Calculated properties

tetragonal BaP2Re2 (I4/mmm), wavelength: 532, thickness: 10 by PBEsol, for the best-conducting or the mean polarisation → lowest plasmon energy (best-conducting or mean polarization) 17.22 eV
Na3AlP2 (Ibam), temperature: 300 by Boltzmann equation in r2SCAN → isotropic average of the lattice thermal conductivity at 300 K at the r2SCAN level 1.57 W/(m·K)